L10 NiPt (P4/mmm), (101) surface, 8.7 Å film; r²SCAN; mean density of states in a window of roughly ±0.2 eV centred on EF: 0.823 states/eV per atom; spin polarisation in the vicinity of the Fermi level: -55.68 %; largest single-site spin moment (m_max): 1.121 Bohr magnetons
orthorhombic PdSi; WC; mean density of states in a window of roughly ±0.2 eV centred on EF: 0.287 states/eV per atom
trigonal InAl2 intermetallic (P-3m1, #164), (10-10) surface plane, 10.6 Å thick film; PBE; mean density of states in a window of roughly ±0.2 eV centred on EF: 0.430 states/eV per atom
ZrLiSiAs (P4/nmm), (100) surface, 5.4 Å film; LDA; mean density of states in a window of roughly ±0.2 eV centred on EF: 0.543 states/eV per atom
nickeline (NiAs), (10-10) surface plane, 9.5 Å thick film; r²SCAN+rVV10; mean density of states in a window of roughly ±0.2 eV centred on EF: 0.671 states/eV per atom
CuAl4 (Immm), (010) surface, 7.7 Å film; rSCAN (remark: doubtful); mean density of states in a window of roughly ±0.2 eV centred on EF: 0.370 states/eV per atom
cubic PdSe2, (100) surface plane, 9.3 Å thick film; PBE; mean density of states in a window of roughly ±0.2 eV centred on EF: 0.417 states/eV per atom
PdNiGeSi (Pmn21), (100) surface, 10.0 Å film; PBE; mean density of states in a window of roughly ±0.2 eV centred on EF: 0.401 states/eV per atom
monoclinic zirconium titanium silicide ZrTiSi4 (P21/m, #11), (010) surface plane, 5.4 Å thick film; PBEsol; mean density of states in a window of roughly ±0.2 eV centred on EF: 0.532 states/eV per atom
trigonal PdNi2 intermetallic (P-3m1, #164), (10-10) surface plane, 11.4 Å thick film; PBE; mean density of states in a window of roughly ±0.2 eV centred on EF: 1.655 states/eV per atom; spin polarisation in the vicinity of the Fermi level: -76.81 %; largest single-site spin moment (m_max): 0.836 Bohr magnetons
Cu, (110)-cut slab, ca. 10 Å thick, outermost copper exchanged for iron; LDA (remark: doubtful); mean density of states in a window of roughly ±0.2 eV centred on EF: 0.680 states/eV per atom
In6Al (C2/m), (100) surface, 17.5 Å film; LDA; mean density of states in a window of roughly ±0.2 eV centred on EF: 0.491 states/eV per atom
monoclinic manganese iron boride MnFeB8 (P2/m, #10), (110) surface plane, 10.0 Å thick film; r²SCAN (remark: doubtful); mean density of states in a window of roughly ±0.2 eV centred on EF: 0.204 states/eV per atom
rhombohedral Li3Ga2 intermetallic (R-3m, #166), (11-20) surface plane, 8.7 Å thick film; PBEsol; mean density of states in a window of roughly ±0.2 eV centred on EF: 0.330 states/eV per atom
L10 TiAl, (110) surface plane, 8.0 Å thick film; PBE; mean density of states in a window of roughly ±0.2 eV centred on EF: 1.111 states/eV per atom
Ta2N (I41/amd), (110) surface, 7.7 Å film; LDA; mean density of states in a window of roughly ±0.2 eV centred on EF: 0.742 states/eV per atom